Computed values

LDA predicts that the (0001) surface of Ti2O3 in R-3c (4.6 Å film) has a mean nearest-neighbour distance of 1.852 Å, a slab thickness d between the centres of the outermost atoms of 2.731 Å and a shortest interatomic contact of 1.818 Å.